{"compound": "additional vanadium atom in the amorphous Cu50Ta50 matrix", "system": "atom relaxed after insertion at the largest voids, unweighted mean over sites", "method": "DFT-r2SCAN", "remark": "a learned potential made the glass", "net atomic charge of V from Bader analysis, saddle point of the easiest hop [e]": 0.54, "volume assigned to vanadium by Bader partitioning at the transition state of the lowest-activation-energy hop [Å^3]": 12.3, "atomic magnetic moment of V at the saddle of the minimum-barrier hop [Bohr magnetons]": 1.20, "nearest-neighbor distance of V at the saddle point of the lowest-barrier hop [angstrom]": 2.37}